Simulation summary

Li₄MoO₅ in P1̄, O-site Br (site 2 of 5), 1/20 substitution by r²SCAN (remark: doubtful) => energy of substitution 3.49 eV